Calculations on the uptake of one H₂O molecule by [Sb(H₃SiO₄)(OH)₂](aq) yielding [Sb(H₂SiO₄)(OH)₂(H₂O)]⁻(aq) plus H⁺(aq) (ligand, in any protonation state: silicate) with ωB97M-V/SMD//B3LYP-D4 with 12 explicit outer waters (remark: this method missed its lab check; the method's mean absolute error on like measurements is 1.6 log units) yield a pKa at 25 °C of 9.8 and a standard Gibbs energy of reaction at 25 °C of 56.0 kJ/mol.

With HISS, we obtain for amorphous indium silicon oxide (In:Si = 5:1 in atomic ratio) with interstitial hydrogen (155-atom cell, configuration 6, Fermi energy at the conduction band edge, ½H₂ reference) (remark: a learned potential made the glass; not checked against measurements) a formation energy at the most stable site (charge +1) of -1.29 eV and a formation energy at the most stable site (charge -1, counting only the hydride at -1) of 0.24 eV.

With r2SCAN, we obtain for the Y_Zr–V_O pair in ordered Hf₀.₅Zr₀.₅O₂ (space group Pc) (O site, CN = 1 Hf + 2 Zr, ⟨d⟩ = 2.11 Å, M = 0 μB (q = +1) and 1 μB (q = 0)) (remark: this method missed its lab check) a transition level above valence band (+1/0) of 3.06 eV and a transition level below conduction band (+1/0) of 1.41 eV.

With rev-vdW-DF2, we obtain for CH₂CCHCCH adsorbed on the Ir(100) surface (remark: this method missed its lab check) an adsorption energy (negative if bound) of -5.82 eV and a formation energy (against CH4(g) and H2(g)) of 3.55 eV.